Bh-ordered CoPt | r2SCAN | D_calc 15.78 g/cm³ | energy above the lowest-energy combination of other phases 91 meV atom⁻¹ | cohesive energy 5.25 eV/atom | D(EF) 0.85 per eV per atom [observed: CoPt (P4/mmm): density 15.5 g/cm³ (equiatomic permanent-magnet alloy)]
BiCuP2Se6 in P-31c, no. 163 | r2SCAN+rVV10 | D_calc 5.45 g/cm³ | energy above the lowest-energy combination of other phases 17 meV atom⁻¹ | cohesive energy 3.21 eV/atom
chalcostibite CuSbS2 in Pnma | r2SCAN+rVV10 | D_calc 5.04 g/cm³ | cohesive energy 3.60 eV/atom [observed: density 4.95 g/cm³ (chalcostibite)]
Cd3ZnS4 in P-4m2, no. 115 | r2SCAN | D_calc 4.63 g/cm³ | energy above the lowest-energy combination of other phases 16 meV atom⁻¹ | cohesive energy 2.90 eV/atom
Ru2MnSn in Fm-3m, no. 225 | r2SCAN | D_calc 10.44 g/cm³ | energy above the lowest-energy combination of other phases -96 meV atom⁻¹ | cohesive energy 4.99 eV/atom | D(EF) 0.61 per eV per atom
Ba3Ag2AuP3 in Cmcm | r2SCAN+rVV10 | D_calc 6.62 g/cm³ | energy above the lowest-energy combination of other phases 3 meV atom⁻¹ | cohesive energy 3.99 eV/atom
NaNb2O4 in Pmm2 | r2SCAN | D_calc 5.08 g/cm³ | energy above the lowest-energy combination of other phases 92 meV atom⁻¹ | cohesive energy 6.16 eV/atom | D(EF) 0.28 per eV per atom
NaOH in I4/m | PBE | D_calc 1.91 g/cm³ | energy above the lowest-energy combination of other phases 21 meV atom⁻¹ | cohesive energy 3.46 eV/atom [observed: NaOH (Cmcm): density 2.03 g/cm³, cohesive energy 999.75 kJ/mol, or 3.4539 eV per atom (enthalpy of atomisation at 298.15 K)]
Tl4CuOF4 in P4/nmm | r2SCAN | D_calc 8.22 g/cm³ | energy above the lowest-energy combination of other phases 55 meV atom⁻¹ | cohesive energy 3.46 eV/atom | D(EF) 0.09 per eV per atom
CsPt2P in P4/nmm, no. 129 | r2SCAN | D_calc 8.84 g/cm³ | energy above the lowest-energy combination of other phases -83 meV atom⁻¹ | cohesive energy 4.37 eV/atom | D(EF) 0.31 per eV per atom
silver trifluoride in P6322, no. 182, no spin | r2SCAN | D_calc 5.01 g/cm³ | D(EF) 0.163 per eV per atom
Ti3Rh2IrAs3 in P3m1 | r2SCAN | D_calc 8.38 g/cm³ | energy above the lowest-energy combination of other phases 0 meV atom⁻¹ | cohesive energy 5.52 eV/atom
Hf3InN in Pm-3m, no. 221 | r2SCAN+rVV10 | D_calc 12.61 g/cm³ | energy above the lowest-energy combination of other phases 165 meV atom⁻¹ | cohesive energy 6.34 eV/atom | D(EF) 0.57 per eV per atom
LiBa2Mg3 in R-3m | r2SCAN | D_calc 2.84 g/cm³ | energy above the lowest-energy combination of other phases 18 meV atom⁻¹ | cohesive energy 1.85 eV/atom | D(EF) 1.00 per eV per atom
cesium tetrabromopalladate(II) in Cmce, no. 64 | r2SCAN | D_calc 4.37 g/cm³ | energy above the lowest-energy combination of other phases -21 meV atom⁻¹ | cohesive energy 2.93 eV/atom
pyrochlore Sm2Mo2O7 | r2SCAN | D_calc 7.13 g/cm³ | energy above the lowest-energy combination of other phases 36 meV atom⁻¹ | D(EF) 0.22 per eV per atom
LiNiSn in P63/mmc | r2SCAN | D_calc 6.70 g/cm³ | cohesive energy 3.38 eV/atom | D(EF) 0.384 per eV per atom
gadolinium sesquisulfide in P-4m2, no. 115 | PBE | D_calc 5.89 g/cm³ | cohesive energy 5.37 eV/atom [observed: Gd2S3 (phase not stated): density 6.1 g/cm³]
Sr3UO6 in P21/c | r2SCAN+rVV10 | D_calc 6.21 g/cm³ | energy above the lowest-energy combination of other phases -34 meV atom⁻¹ | cohesive energy 6.28 eV/atom
BaCu2TiS4 in Pma2, no. 28 | PBE | D_calc 3.76 g/cm³ | energy above the lowest-energy combination of other phases -38 meV atom⁻¹ | cohesive energy 4.50 eV/atom
KOH·4H2O in Cm | optB86b-vdW | D_calc 1.75 g/cm³
BaAu2Be2 in I4/mmm, no. 139 | PBE | D_calc 8.74 g/cm³ | energy above the lowest-energy combination of other phases 167 meV atom⁻¹ | cohesive energy 3.38 eV/atom | D(EF) 0.41 per eV per atom
Hf3InH in Pm-3m, no. 221 | PBE | D_calc 12.29 g/cm³ | energy above the lowest-energy combination of other phases 15 meV atom⁻¹ | cohesive energy 5.00 eV/atom | D(EF) 0.66 per eV per atom
TlFe2S2 in I4/mmm, no. 139 | PBEsol | D_calc 7.53 g/cm³ | D(EF) 0.27 per eV per atom
CsCo2FeO6 in I-42d, no. 122 | r2SCAN+U | D_calc 3.26 g/cm³ | energy above the lowest-energy combination of other phases 167 meV atom⁻¹
ScZr3Ni12 in P-6m2, no. 187 | r2SCAN | D_calc 8.37 g/cm³ | energy above the lowest-energy combination of other phases -7 meV atom⁻¹ | cohesive energy 5.25 eV/atom | D(EF) 0.33 per eV per atom
beta-strontium bromide | r2SCAN+rVV10 | D_calc 4.13 g/cm³ | cohesive energy 4.03 eV/atom [observed: SrBr2 (P4/n): density 4.22 g/cm³ (288 to 298 K), cohesive energy 264.7 kcal/mol]
CsSrCrF5 in I4/mmm | r2SCAN+U+rVV10 | D_calc 4.60 g/cm³ | energy above the lowest-energy combination of other phases 169 meV atom⁻¹
B1 rubidium iodide | rev-vdW-DF2 | D_calc 3.60 g/cm³ | energy above the lowest-energy combination of other phases -267 meV atom⁻¹ [observed: density 3.55 g/cm³ (cubic, 298 K)]
antifluorite potassium telluride | PBE | D_calc 2.45 g/cm³ | cohesive energy 2.42 eV/atom [observed: density 2.52 g/cm³ (fluorite, pycnometric), cohesive energy 2.52 eV per atom (heats of formation)]
HfTiNi2 in Amm2 | r2SCAN | D_calc 9.62 g/cm³ | energy above the lowest-energy combination of other phases 29 meV atom⁻¹ | cohesive energy 5.51 eV/atom | D(EF) 0.58 per eV per atom
Li3Ni5Si2 in R-3m, no. 166 | r2SCAN | D_calc 5.93 g/cm³ | cohesive energy 4.10 eV/atom | D(EF) 0.349 per eV per atom